Simulation summary

According to r2SCAN, CeSi (Cmcm) has a crystal density of 5.70 g cm⁻³, an energy relative to competing phases of -30 meV atom⁻¹, an E_coh per atom of 5.07 eV per atom and a density of states at the Fermi level of 0.77 per eV per atom. Measurements on CeSi (Pnma) find a density of 5.67 g/cm³ (X-ray density). At the r2SCAN level, MnCrB₈ (P2₁2₁2) shows a theoretical bandgap of 0.0 eV. According to r2SCAN, Sc₃SbTe (P4/nmm) (remark: the magnetic order is undecided) has a magnetic moment of 0.0 μB per atom. At the r2SCAN level, the Mg₇Dy₄Ge₆(100) surface (C2/m) shows a surface formation energy of 0.9 J m⁻². At the HSE06+D3 level, Mg₅SeS₄ (I4/mmm) shows a theoretical bandgap of 3.6 eV. According to r2SCAN, Si₃C₂ (Pnna) has a magnetic moment of 0.0 μB per atom. At the r2SCAN level, the Pt₅₆Ni₇Ca(111) surface (Fm3̄m) (remark: on the CaNi3Pt12 side of (111), O next to Ca and Pt, H to Pt) shows a r2SCAN final-state (FS) energy of H₂O split into neighbouring adsorbates of -0.78 eV. At the PBEsol level, Ru₃Pr₂Ge₅ (P4/mnc) shows a crystal density of 8.87 g cm⁻³ and a density of states at the Fermi level of 0.31 per eV per atom. At the r2SCAN level, MgPr₂O₄ (I4/mmm) shows a ΔEf of -3.2 eV per atom. According to r²SCAN+U, MnGaP₂O₈ (P1̄) has a modulus of elasticity in shear of 67 GPa and a Young's modulus of 167 GPa. At the HSE06 level, Rb4CaCl6 (R-3c) shows a theoretical bandgap of 6.5 eV. At the r2SCAN level, Li4Cu2AsP (Pmn21) shows a ΔEf of -0.5 eV per atom. At the r2SCAN level, W₂CrN₃ (Cmcm) (remark: the magnetic order is undecided) shows a magnetic moment of 0.0 μB per atom. At the r2SCAN level, NaLiPt4Al8 (P-3m1) shows a K0 of 66 GPa. At the r2SCAN level, LiCuZnTe2 (Cm) shows an atomic volume of 23 Å³/atom. According to r2SCAN, Ta₃C₂S₂ (P3m1) has a crystal density of 10.12 g cm⁻³, an E_coh per atom of 7.33 eV per atom and a density of states at the Fermi level of 0.523 per eV per atom.